Task: estimate the r2SCAN ΔSCF on r2SCAN+rVV10 geometries result for a surface Al atom (bonded to 5 O, and to S of the adsorbate; 1.6 Å below the adsorbate-free surface's top heavy atom) beside intact adsorbed EtSH on hydroxyl-terminated alpha-Al₂O₃(1-102) with 4.1 terminal and 4.1 bridging OH groups per square nanometer (areal coverage of 0.82 per square nanometer) (remark: its lab check passed, but had no case like this; its calibration, in a metal, may not carry over; at best metastable, as a reacted form is lower).
Answer: BE(Al 2p3/2) relative to E_vac of the surface prior to adsorption (single-line experimental calibration) 79.06 eV

Q: What does PBEsol ΔSCF on r2SCAN+rVV10 geometries give for an Al atom (bonded to 3 C, and to O of the surface) of intact adsorbed AlMe3 on OH/H-terminated AlN(10-10) (one OH on each top-layer Al, one H on each top-layer N) (areal coverage of 1.08 per square nanometer) (remark: its lab check passed, but had no case like this; the surface is metastable, as it has a lower form; its calibration, in a metal, may not carry over)?
A: The BE(Al 2p3/2) relative to E_vac of the surface prior to adsorption (single-line experimental calibration) is 76.79 eV.